DFT results

additional C atom in a-W36Si14N50, in one cell, at the highest saddle of the easiest endless path, with nearby atoms N 1.96, W 1.97, W 2.09, W 2.13 Å away, without zero-point energy | PBEsol on rescaled r2SCAN geometries (remark: not checked against measurements; a cell of the glass isn't fully settled; the settled glass's own saddles weren't calculated, which makes the barrier unsure; a most stable site has a host atom moved to another place, and a lower one may have been missed; for H in metallic glasses such barriers are mostly above the measured ones; a learned potential made the glass) | activation energy of diffusion 3.44 eV
reaction Ru(tmm)(CO)* → Ru(CO)* + tmm* on Al/Ru-terminated RuAl(110), tmm: trimethylenemethane | optB88-vdW//rev-vdW-DF2 (remark: the same calculation in rev-vdW-DF2 missed its lab check; no saddle, and the path may rise further; the top lies below the separated reactants or products) | energy of the proposed path's top above the adsorbed reactant 0.66 eV